Simulation summary

ScInO<sub>3</sub> (space group Pna2<sub>1</sub>, no. 33) by mBEEF → formation energy -2.8 eV per atom
CdMnS2 (space group Pmm2) by optB88-vdW+U (remark: not the ground state) → magnetic moment 1.2 μB per atom
In<sub>3</sub>AlAs<sub>4</sub> (space group P3m1, no. 156) by r²SCAN (remark: without LO-TO splitting) → highest zone-center phonon 353 cm⁻¹
Al<sub>6</sub>AsPS<sub>4</sub> (space group C2/m, no. 12) by GGA-PBEsol → volume 17 Å³ per atom